Simulation summary

At the HSE06 level, interstitial O (Oᵢ) in cubic yttria in Ia3̄ shows a total magnetic moment in charge state +2 of 0 μ_B, a total magnetic moment in charge state +1 of 1 μ_B, a total magnetic moment in charge state 0 of 0 μ_B and a total magnetic moment in charge state -2 of 0 μ_B.
According to r²SCAN, a neutral Hf vacancy defect (VHf) in tetragonal HfTiO₄ (hafnium titanate) in I4₁/a (under hafnium-rich conditions) has an E_form of 16.2 eV.
According to HSE06, the (110) facet of cubic ThNiSn in F4̄3m (ThNiSn-terminated, with ThNiSn beneath, from the bulk band edges) has a valence band maximum below the vacuum level of 3.9 eV.
At the r²SCAN+rVV10 with HSE06 band edges level, Se vacancy in Hg2CdTe2Se in Cmc21 (in the growth that favours it most) (remark: further charges may be stable) shows a defect formation energy E^f for a mid-gap Fermi level of 1.11 eV.
At the r²SCAN+rVV10 level, monoclinic NiPtBi₄ in P2/m shows an interlayer spacing in the crystal of 5.45 Å and a nearest atom-pair distance across the interlayer gap of 3.53 Å.
According to r²SCAN with HSE06 band edges, a Sn-on-Mg antisite defect (SnMg) in tetragonal Ag₂MgSnS₄ in P4̄2m (at the chemical potential limit most favorable to the defect) (remark: further charges may be stable) has a formation energy E_f of the defect with charge +2 for a Fermi level at the top of the valence band of -0.56 eV, a formation energy E_f of the defect with charge +1 for a Fermi level at the top of the valence band of 0.22 eV and a formation energy E_f of the defect with charge 0 for a Fermi level at the top of the valence band of 1.08 eV.
At the r²SCAN level, the (110) facet of cubic Laves phase GdAl₂ (terminated by a half layer of Al, with GdAl beneath) shows a displacement of surface aluminum atoms away from the middle of the slab of -0.21 Å.
At the HSE06 level, Sm on Cd's site in CdSbS2Cl in Pnma (remark: 4f levels left out) shows a (+/0) thermodynamic transition level above the valence band edge of 2.41 eV and a (+/0) thermodynamic transition level below the conduction band edge of 0.00 eV.
According to r²SCAN, the (101̄2) facet of hexagonal YScO₃ (yttrium scandate) in P6₃/mmc (terminated by a half layer of O, with ScO beneath) has an E − E_VBM of occupied surface states of 0.33 eV and a tensile surface stress τ averaged over in-plane directions of 2.7 N/m.
At the r²SCAN with HSE06 band edges level, As on Se's site in Cu3POSe3 in Cm (site 2a at 1.0 0 0.36, in the growth that favours it most) shows a formation energy E_f of the defect with charge 0 for a Fermi level at the top of the valence band of 1.12 eV and a formation energy E_f of the defect with charge -1 for a Fermi level at the top of the valence band of 1.18 eV.
At the r²SCAN+U level, the (021) facet of monoclinic BaW₂O₆ in C2/m (terminated by 2 O, with W beneath, from the bulk band edges) shows a valence band maximum below the vacuum level of 4.9 eV.
At the HSE06 level, a Bi vacancy defect (Va_Bi) in tetragonal scheelite BVO shows a (3+/2+) thermodynamic transition level above the valence band edge of 0.64 eV and a (3+/2+) thermodynamic transition level below the conduction band edge of 2.64 eV.
According to r²SCAN+U, the (103) facet of β-BaVSi₂O₇ (O-terminated, with O, O and BaSiO beneath) has an E − E_VBM of occupied surface states of 0.69 eV and a tensile surface stress τ averaged over in-plane directions of 0.5 N/m.
According to r²SCAN+rVV10, the (120) facet of orthorhombic Ga(NH₃)F₃ in Aem2 (terminated by a half layer of H₄F₂, with N beneath, from the bulk band edges) has an electron affinity of 3.0 eV.
At the r²SCAN with HSE06 band edges level, a Ba-on-Cd antisite defect (BaCd) in trigonal Ba₃CdTa₂O₉ (barium cadmium tantalate) in P3̄m1 shows a (2+/0) thermodynamic transition level above the valence band edge of 1.28 eV and a (2+/0) thermodynamic transition level below the conduction band edge of 3.81 eV.
According to r²SCAN with HSE06 band edges, an O dopant on an As site (OAs) in monoclinic CdSiAsP in Cc (at the chemical potential limit most favorable to the defect) has a defect formation energy E^f for a mid-gap Fermi level of 2.35 eV.